Simulation summary

TmSbO4 (P-1) by HSE (remark: 4f levels left out) → calculated smallest direct band-gap energy Eg,dir 4.36 eV, calculated Eg^SOC 4.29 eV
InPtZrLi (F-43m) by r²SCAN → density 9.83 g/cm^3, decomposition energy (negative if stable) -74 meV per atom, cohesive energy (E_coh) 4.71 eV/atom
AlFeW12 (Cmmm) by r²SCAN → average volume per atom 15.6 A^3/atom
Y3Ge4 (Cmcm) by r²SCAN → density 5.96 g/cm^3, decomposition energy (negative if stable) 1 meV per atom, cohesive energy (E_coh) 4.85 eV/atom, DOS at the Fermi level 0.28 per eV per atom
Bi4Si3S12 (I-43d) by r²SCAN → net spin moment 0.00 μB per atom
FeCo5Ge2 (P4/mmm) by r²SCAN → max. atomic moment 3.04 μB, magnetization 1.29 T, modulus of the electron spin polarization P(EF) 13 %, magnetic energy difference ΔE = E_other − EFM (lowest-energy other order) 78 meV per magnetic atom
EuP5O14 (P21/c) by HSE → calculated smallest direct band-gap energy Eg,dir 3.44 eV
Au5Cu6Pd (106) (P4/mmm) by r²SCAN → surface energy 1.23 J m-2
Dy2O3 (Ia-3) by LDA (remark: 4f moments left out) → net spin moment 0.00 μB per atom
Co4Ce3CaSi4 (P4mm) by r²SCAN → shear modulus of elasticity 37 GPa, Young's modulus 94 GPa
ZnSc4HfAs6O24 (100) (Imm2) by r²SCAN → ionization potential 7.83 eV
PbBaO2 (11-2) (C2/c) by r²SCAN → surface energy 0.33 J m-2
GdHg16Be3PSe19 (P1) by HSEsol → net spin moment 0.17 μB per atom
WSi2 (C2/c) by r²SCAN → ΔEf -0.26 eV/atom [experiment: WSi2 (I4/mmm): formation enthalpy -22.2 kcal/mol (298 K, listed as formation energy)]
Y3HO3ClF (P-3m1) by r2SCAN+rVV10 → average volume per atom 15.2 A^3/atom
In2TeS4 (I4/m) by r2SCAN+rVV10 → hole polaron level above the VBM 0.78 eV, hole self-trapping energy 0.24 eV
BiAsO4 (C2/c) by HSE → calculated VBM–CBM gap 3.87 eV
BeZnMg3Te5 (P21) by r2SCAN+rVV10 → average volume per atom 29.9 A^3/atom
Zr6Ra2N9 (P-1) by r²SCAN → shear modulus of elasticity 64 GPa, Young's modulus 167 GPa
W2IrScY2O12 (P21) by r²SCAN → net spin moment 0.00 μB per atom
InHg5Ba2 (Pmmn) by r²SCAN → shear modulus of elasticity 9 GPa, Young's modulus 25 GPa
HfBaTe2 (P63/mmc) by r2SCAN+rVV10 → average volume per atom 30.6 A^3/atom
NbO2 (Pna21) by r²SCAN → ΔEf -2.78 eV/atom [experiment: NbO2 (I41/a): formation enthalpy -796.2 kJ/mol, or -2.751 eV/atom (298 K)]
CdLi2SiSe4 (010) (Pmn21), against: water by band alignment (HSE06, as a correction to r2SCAN+rVV10) → CBM energy above the H⁺/H₂ level at pH 7 (HSE06) 0.89 eV, depth of the valence band edge below the water oxidation level at pH 7 with the HSE06 hybrid functional 1.05 eV, minimum HSE06 band-edge margin of the lowest-energy surface for straddling the water redox potentials at neutral pH 0.89 eV
Lu5Ge3 (I4/mcm) by r²SCAN (remark: another defect is cheaper) → minimum swap energy ΔE_swap over pairs of unlike atoms 4.18 eV
Pb2Nb7C6 (P-3m1) by r²SCAN → density 8.72 g/cm^3, cohesive energy (E_coh) 6.95 eV/atom, DOS at the Fermi level 0.295 per eV per atom
CaMn2As2 (P-3m1) by HSE → calculated VBM–CBM gap 0.99 eV
AlGa2S4 (R-3m) by DD-r2SCANH with spin-orbit coupling → calculated VBM–CBM gap 2.91 eV
RuZrB (P-62m) by r²SCAN → net spin moment 0.00 μB per atom
Ni4B3 (P21/c) by r²SCAN → calculated VBM–CBM gap 0.00 eV
In2Ni3Sb (021) (Cmcm) by the study of adsorption in HSE06 (starting from r2SCAN's structures) → HSE06 ΔE_ads(H) -0.41 eV, HSE06 ΔE_ads(S) -0.89 eV, HSE06 adsorption energy of H relative to that of S 0.48 eV
BaSiTeSe2 (Pnma) by r²SCAN → average volume per atom 30.0 A^3/atom